Calculated properties

We ran r2SCAN on CuScGaTe<sub>4</sub> (#16) and found that its E<sub>f</sub> is -0.5 eV atom⁻¹.

When Zr6NiSe2 (P-62m) is calculated with PBEsol, the E<sub>f</sub> is -0.8 eV atom⁻¹.

We ran r2SCAN+D3(BJ) on C<sub>20</sub>H<sub>16</sub>Cl<sub>4</sub>Cu<sub>4</sub>N<sub>4</sub> (#2) and found that its E<sub>f</sub> is -0.1 eV atom⁻¹.

We ran r2SCAN on SrPdCu4 (P-6m2) and found that its E<sub>f</sub> is -0.2 eV atom⁻¹.